Simulation summary

Crystal & Symmetry & Method & Electron MFP at 300 K from r²SCAN [nm] \\
\hline
monoclinic Dy$_5$Se$_7$ & C2/m & phonons alone in r2SCAN, at 300 K & 7.7 \\